Simulation summary

Within r2SCAN+U with independent particles and r2SCAN+U's gap, VMnCuO4 in Cmcm is found to have a polarization-dependent absorption edge shift of 0.11 eV, a high-frequency dielectric constant ε_∞ in the independent-particle approximation of 6.16, a linear absorption coefficient at a wavelength of 589 nm of 11.68 per μm and a maximum theoretical power conversion efficiency (PCE) of a solar absorber layer 50 nm thick of 15.5 %.
Mg2CdO3 in P-3m1 (gap: HSE06, wavelength: 589, thickness: 500) was studied in r2SCAN with independent particles and HSE06's gap, where its polarization-dependent absorption edge shift equals 0.15 eV, its linear absorption coefficient at a wavelength of 589 nm equals 0.00 per μm, its maximum theoretical power conversion efficiency (PCE) of a solar absorber layer 500 nm thick equals 0.0 %, its high-frequency dielectric constant ε_∞ in the independent-particle approximation equals 3.53 and its ν_d equals 32.7.
La2Ba2Se5 in Cmce was studied in r2SCAN with independent particles and HSE06's gap, where its polarization-dependent absorption edge shift equals 0.68 eV, its high-frequency dielectric constant ε_∞ in the independent-particle approximation equals 6.38, its maximum theoretical power conversion efficiency (PCE) of a solar absorber layer 500 nm thick equals 14.1 % and its linear absorption coefficient at a wavelength of 589 nm equals 0.00 per μm.
ZnCu2GeSe2S2 in Pmn21 (gap: HSE06, wavelength: 589, thickness: 500) was studied in r2SCAN with independent particles and HSE06's gap, where its polarization-dependent absorption edge shift equals 0.23 eV, its linear absorption coefficient at a wavelength of 589 nm equals 4.65 per μm, its maximum theoretical power conversion efficiency (PCE) of a solar absorber layer 500 nm thick equals 27.3 % and its high-frequency dielectric constant ε_∞ in the independent-particle approximation equals 7.42.
half-Heusler RuNbSb in F-43m was studied in r2SCAN with independent particles and HSE06's gap, where its polarization-dependent absorption edge shift equals 0.00 eV and its high-frequency dielectric constant ε_∞ in the independent-particle approximation equals 17.59.
Within r2SCAN with independent particles and HSE06's gap, hexagonal GaYO3 in P63cm (gap: HSE06, wavelength: 589, thickness: 500) is found to have a polarization-dependent absorption edge shift of 0.14 eV, a linear absorption coefficient at a wavelength of 589 nm of 0.00 per μm, a maximum theoretical power conversion efficiency (PCE) of a solar absorber layer 500 nm thick of 0.0 %, a high-frequency dielectric constant ε_∞ in the independent-particle approximation of 3.64 and a ν_d of 43.3.
Sb4Se3S3 in Pmc21 was studied in r2SCAN with independent particles and HSE06's gap, where its polarization-dependent absorption edge shift equals 0.14 eV, its high-frequency dielectric constant ε_∞ in the independent-particle approximation equals 15.56, its maximum theoretical power conversion efficiency (PCE) of a solar absorber layer 500 nm thick equals 30.1 % and its linear absorption coefficient at a wavelength of 589 nm equals 19.50 per μm.
Within r2SCAN with independent particles and HSE06's gap, Bi2SeS2 in R-3m is found to have a polarization-dependent absorption edge shift of 0.07 eV, a high-frequency dielectric constant ε_∞ in the independent-particle approximation of 11.59, a maximum theoretical power conversion efficiency (PCE) of a solar absorber layer 500 nm thick of 15.4 % and a linear absorption coefficient at a wavelength of 589 nm of 0.57 per μm.
stannite-type CZGeS was studied in r2SCAN with independent particles and HSE06's gap, where its polarization-dependent absorption edge shift equals 0.34 eV, its high-frequency dielectric constant ε_∞ in the independent-particle approximation equals 6.89, its maximum theoretical power conversion efficiency (PCE) of a solar absorber layer 30 nm thick equals 7.7 % and its linear absorption coefficient at a wavelength of 589 nm equals 3.18 per μm. Experiment gives Cu2ZnGeS4 (phase not stated) an electronic permittivity of 6.3 (Sellmeier extrapolation to infinite wavelength, spectroscopic ellipsometry).
Within r2SCAN+U with independent particles and r2SCAN+U's gap, V2ScO6 in Cm is found to have a polarization-dependent absorption edge shift of 0.06 eV, a high-frequency dielectric constant ε_∞ in the independent-particle approximation of 5.40, a linear absorption coefficient at a wavelength of 589 nm of 4.08 per μm and a maximum theoretical power conversion efficiency (PCE) of a solar absorber layer 50 nm thick of 3.8 %.
Within r2SCAN with independent particles and HSEsol's gap, CdAg2SiTe3S in Cm (gap: own, wavelength: 589, thickness: 500) is found to have a polarization-dependent absorption edge shift of 0.46 eV, a linear absorption coefficient at a wavelength of 589 nm of 7.05 per μm, a maximum theoretical power conversion efficiency (PCE) of a solar absorber layer 500 nm thick of 25.8 % and a high-frequency dielectric constant ε_∞ in the independent-particle approximation of 8.07.